isolated Ru adatom on Rh(111) at an A step (square microfacet); transition-state theory on r²SCAN+rVV10 with PBEsol's prefactor (remark: this method missed its lab check on barriers; functionals disagree on its spin; the slab's magnetism may be an artefact); intralayer hop rate per path on the terrace, 25 °C: 3.6e+09 s⁻¹; intralayer hop rate per path on the terrace, 100 °C: 1.5e+10 s⁻¹; intralayer hop rate per path on the terrace, 250 °C: 7.4e+10 s⁻¹; intralayer hop rate per path on the terrace, 400 °C: 1.8e+11 s⁻¹
antimony substituting for a threefold-coordinated silicon atom bonded to three nitrogen atoms close to the interface of SiO2 on Si3N4, d_int = 2.0 Å (in a-Si3N4, from interface #1); HSE06 (remark: one site in one model; one charge is only metastable; the glass itself may hold the carrier; this method missed its lab check); defect level (0/-1) above E_V of a-Si3N4: 4.48 eV
[SeO2(OH)2] in water, tetrahedral coordination, spin singlet; ωB97M-V/SMD//B3LYP-D4 with no outer waters; lowest selenium–oxido Wiberg bond order: 1.17; max WBI(Se–O_oxo): 1.18; lowest Se–OH Wiberg bond index: 0.73; greatest Wiberg bond index from Se to a hydroxido ligand: 0.74
amorphous indium-zinc oxide (1:3 In:Zn), Zn atom (neighbours O at 1.91, 1.94 and 2.05 Å; nearest metal Zn at 2.74 Å; 3.91 Å from the defect) at interstitial H (charge +1; as a hydroxyl; nearest metals Zn at 2.3 Å, Zn at 2.4 Å, Zn at 2.5 Å, Zn at 2.6 Å and Zn at 2.7 Å); LAK on r²SCAN geometries (remark: such values missed their lab check; a learned potential made the glass); electric quadrupole interaction constant C_Q(⁶⁷Zn): 40.3 MHz; asymmetry parameter η of the electric field gradient tensor: 0.69